Simulation summary

compound; symmetry; system; functional; remark; result
MgTiRuIr; F-43m; -; r2SCAN+rVV10; -; "density of states within about 0.2 eV of the Fermi level 0.650 states/eV per atom; mean Fermi velocity 4.724 10⁵ m/s"
Zr3Mg; Cmcm; -; DFT-PBEsol; -; "density of states within about 0.2 eV of the Fermi level 1.166 states/eV per atom; shear modulus (Hill average) 24.10 GPa; Young's modulus (Hill average) 65.84 GPa; Poisson's ratio (Hill average) 0.366; longitudinal speed of sound in a polycrystal 4.507 km/s; transverse speed of sound in a polycrystal 2.074 km/s"
SnGeSc2S5; R3m; -; optB88-vdW; -; density of states within about 0.2 eV of the Fermi level 0.190 states/eV per atom
Sc4PSe3; Pm-3m; +2% biaxial (111) strain at constant perpendicular cell length; TM; -; "density of states within about 0.2 eV of the Fermi level 0.498 states/eV per atom; energy relative to the unstrained cell 8.821 meV/atom; mean in-plane stress, positive in tension 3.778 GPa"
ReMo2W; P4/mmm; -; DFT-r2SCAN; doubtful; "density of states within about 0.2 eV of the Fermi level 0.838 states/eV per atom; mean Fermi velocity 4.454 10⁵ m/s"
IrRh3; Pm-3m; -; optB86b-vdW; -; "density of states within about 0.2 eV of the Fermi level 1.290 states/eV per atom; mean Fermi velocity 5.035 10⁵ m/s"
BP; Fm-3m; -; DFT (LDA); -; "density of states within about 0.2 eV of the Fermi level 0.382 states/eV per atom; mean Fermi velocity 10.84 10⁵ m/s"
ScZrNi4Ga2; P-6m2; on the lattice of LaZrNi4Ga2; DFT-r2SCAN; -; density of states within about 0.2 eV of the Fermi level 0.664 states/eV per atom
Al2Mo5Ru; P-4m2; -; DFT-r2SCAN; -; density of states within about 0.2 eV of the Fermi level 0.554 states/eV per atom
Ta5Sc; Cmmm; with the lattice vectors of ScMo5; rSCAN; -; density of states within about 0.2 eV of the Fermi level 1.322 states/eV per atom
PtPdZn8; P4/m; -; r2SCAN+SOC; -; density of states within about 0.2 eV of the Fermi level 0.199 states/eV per atom
ordered Mg0.75Hg0.25O; Pmm2; -; DFT-PBEsol; -; "density of states within about 0.2 eV of the Fermi level 0.037 states/eV per atom; shear modulus (Hill average) 20.55 GPa; Young's modulus (Hill average) 58.38 GPa; Poisson's ratio (Hill average) 0.421; longitudinal speed of sound in a polycrystal 5.209 km/s; transverse speed of sound in a polycrystal 1.927 km/s"
B2 nickel monoaluminide; Pm-3m; ε_[110] = +1%, uniaxial; DFT-r2SCAN; -; "density of states within about 0.2 eV of the Fermi level 0.408 states/eV per atom; mean Fermi velocity 7.077 10⁵ m/s; energy relative to the unstrained cell 0.975 meV/atom; uniaxial stress, positive in tension 2.663 GPa"
Al3Rh2Ru; P4/mmm; with the lattice vectors of RuCo2Al3; DFT-PBEsol; -; "density of states within about 0.2 eV of the Fermi level 0.239 states/eV per atom; Drude plasma energy (mean over directions) 5.258 eV; Drude plasma energy (in the basal plane) 5.421 eV; Drude plasma energy (along c) 4.916 eV; resistivity times mean free path, ρλ (mean over directions) 14.21 10⁻¹⁶ Ω m²; resistivity times mean free path, ρλ (in the basal plane) 12.93 10⁻¹⁶ Ω m²"
Pd5SbGe; P4/mmm; -; SCAN; -; density of states within about 0.2 eV of the Fermi level 0.355 states/eV per atom
EuScZn4; Pmmm; -; SOGGA11; -; "density of states within about 0.2 eV of the Fermi level 1.301 states/eV per atom; spin polarisation near the Fermi level 49.28 %; largest spin moment on one atom 6.477 μB"